According to DFT-r2SCAN, an O atom (bonded to 3 Ga; 2.61 Å from the defect) at interstitial H (charge -1; as a hydroxyl; nearest metals In at 2.7 Å, In at 2.9 Å, Ga at 3.1 Å, Ga at 3.2 Å and In at 3.2 Å) in a-In–Ga–Zn–O with cation ratio In:Ga:Zn = 1:2:1 (remark: such values missed their lab check; a learned potential made the glass; metals trap two of the electrons, and in HSE06 such forms are almost never as stable as charge +1; includes a lasting rearrangement of the glass) has a ¹⁷O quadrupolar coupling constant C_Q of 5.35 MHz and an EFG asymmetry parameter η of 0.34.